{"compound": "Bi3SbV4O16", "space_group": "P2", "system": "ε_biax = +0.8% in the (100) plane", "method": "PET-OMat-S (machine-learned potential)", "cell volume per atom [Å³/atom]": 14}
{"compound": "NbTa5Mo6", "space_group": "Immm", "system": "at 9 GPa", "method": "DFT-r2SCAN", "electronic DOS in a window of about ±0.4 eV centered on the Fermi energy [states/eV per atom]": 0.671}
{"compound": "PdCuSn6", "space_group": "P-1", "method": "DFT-PBEsol", "remark": "without LO-TO splitting", "top zone-centre optical mode [cm⁻¹]": 204}
{"compound": "Be4RuGe", "space_group": "F-43m", "method": "DFT-r2SCAN", "density ρ [g/cc]": 6.095, "mean distance to the closest neighbouring atom [Å]": 2.281, "length of lattice vector a [Å]": 6.114, "average Ru-site bond length (16 nearest neighbors) [Å]": 2.562}